Computed values

r2SCAN+rVV10 gives TlSbO2 (space group C2/c) an average partial charge on thallium by Bader partitioning of 0.70 e, an average partial charge on antimony by Bader partitioning of 1.85 e and an average partial charge on oxygen by Bader partitioning of -1.27 e.
r²SCAN gives RuIr (space group Pmmn) a volume of 13.8 Å^3/atom.
r²SCAN gives Zr3Cu2Si4 (space group C2/m) an absorptive part of the interband relative permittivity at 3 eV of 16 and an absorptive part of the interband relative permittivity at 5 eV of 12.
r²SCAN predicts that YFeGa5 (space group P4/mmm) has a G of 57.1 GPa, an E of 140 GPa, a Poisson coefficient of 0.22, a calculated density of 6.71 g/cm³, a bulk modulus (K) of 83.9 GPa and an elastic anisotropy index Aᵁ of 0.12.
HSE predicts that Li10B14O25Br2 (space group F23) has a calculated Eg^dir of 7.92 eV and a calculated band gap with SOC of 7.83 eV.
r2SCAN+U predicts that Ba4Ag2Mn2O2(AsO3)(AsO4)3 (space group P1) has a hull distance of 47 meV per atom and a calculated density of 5.44 g/cm³.
r²SCAN predicts that Nb4SbS8 (space group P63/mmc) has a plasma frequency of 1.96 eV, an rms Fermi velocity ⟨v_F²⟩^(1/2) of 3.30 ×10⁵ m/s, an interconnect figure of merit ρλ of 43.8 ×10⁻¹⁶ Ω m², a smallest intraband plasma frequency of 0.61 eV, a largest principal value of ωp of 2.36 eV and a ρλ along the most favorable axis of 30.2 ×10⁻¹⁶ Ω m².
r²SCAN gives La2IrB10 (space group Pbam) an electronic DOS at the Fermi energy of 0.16 per eV per atom.
r2SCAN+U predicts that CsUF6 (space group R-3) has a total magnetic moment per atom of 0.12 Bohr magnetons per atom.
r2SCAN+U+rVV10 predicts that NiFeCl5 (space group C2/c) has a hull distance of 92 meV per atom and a calculated density of 2.92 g/cm³.
r²SCAN gives Sc6As2TeSe3 (space group C2/m) an elastic tensor component C11 of 171 GPa, an elastic tensor component C12 of 35.9 GPa, an elastic tensor component C13 of 36.0 GPa, an elastic tensor component C22 of 145 GPa, an elastic tensor component C23 of 64.3 GPa and an elastic tensor component C33 of 141 GPa.
r2SCAN+rVV10 gives Y4Se5S (space group C2/m) a c-axis electron effective mass of 0.27 m₀ and an electron effective mass along [010] of 0.28 m₀.